| compound | system | theory | Bader charge of Ge (ground state) [e] | Bader charge of Ge (with the core hole, counting its charge) [e] |
|---|---|---|---|---|
| bare Ge(100), with buckled dimers (p(2×2)) | surface Ge atom (bonded to 3 Ge, and to Ti of the adsorbate; 0.3 Å below the adsorbate-free surface's top heavy atom) beside intact adsorbed Ti(NMe2)4, coverage 0.78 per nm² | r²SCAN on r²SCAN+rVV10 geometries | -0.25 | -0.51 |